We ran GGA-PBEsol on LaCoSi2 [Cmcm] and found that its mean atomic volume is 17.4 Å^3/atom.